First-principles data

crystal & space group & case & method & density of states N(E) averaged over approximately E$_F$ ± 0.2 eV [states/eV per atom] \\
\hline
CaCuSb$_2$ & P4/nmm, tetragonal & - & LAK & 0.421 \\
Ta$_3$Cr$_2$Mo$_4$ & P$\bar{3}$m1, trigonal & +0.75% uniaxial strain along [1-100] & optPBE-vdW & 0.612 \\